DFT results

Crystal & Space group & System & Functional & Remark & Result \\
\hline
orthorhombic CGe$_4$SiSn$_2$ & #42 & +1.6% [001] uniaxial strain & SevenNet-0 (machine-learned potential) & doubtful: it relaxed to a cell whose proportions differ from the given one's by over 8% & energy relative to the unstrained structure 0.726 meV/atom; uniaxial stress (tension positive) 0.634 GPa \\
hexagonal N$_2$TeZr$_2$ & #194 & 15 GPa & DFT (PBEsol) & - & theoretical band gap 0.00 eV \\